Computed values

At the MS2 level, hexagonal PtCu5 (P-62m) shows an electronic DOS in a window of about ±0.2 eV centered on the Fermi energy of 0.365 states/eV per atom. At the optB88-vdW level, orthorhombic Ti4N3 (Cmmm) shows an electronic DOS in a window of about ±0.2 eV centered on the Fermi energy of 0.536 states/eV per atom. At the BEEF-vdW level, orthorhombic Ta5Ru (Cmmm) (uniaxially strained by +4.5% along [100]) shows an electronic DOS in a window of about ±0.2 eV centered on the Fermi energy of 0.799 states/eV per atom, a strain energy of 22.86 meV/atom and a uniaxial stress (+ tensile, − compressive) of 9.695 GPa. According to DFT (r2SCAN), CuTlTe2 (I-42d) (on the lattice of CuInTe2) has an electronic DOS in a window of about ±0.2 eV centered on the Fermi energy of 0.062 states/eV per atom. According to hybrid DFT (HSE06), half-Heusler MgAuSn has an electronic DOS in a window of about ±0.2 eV centered on the Fermi energy of 0.302 states/eV per atom and a Fermi-surface average of vF of 11.61 10⁵ m/s. According to MS-B86bl, hexagonal TiNbWN3 (P-6) has an electronic DOS in a window of about ±0.2 eV centered on the Fermi energy of 0.062 states/eV per atom. At the DFT (r2SCAN) level, InBiO2 (P63/mmc) (-3.6% biaxial strain in the (11-20) plane) shows an electronic DOS in a window of about ±0.2 eV centered on the Fermi energy of 0.136 states/eV per atom and a mean in-plane stress (negative in compression) of -8.942 GPa. According to DFT-PBEsol, orthorhombic BaCaIrAgN (Imma) ((001)-plane biaxial strain: +1%, cell clamped out of plane) has an electronic DOS in a window of about ±0.2 eV centered on the Fermi energy of 0.412 states/eV per atom, a strain energy of 3.311 meV/atom and a mean in-plane stress (negative in compression) of 2.379 GPa.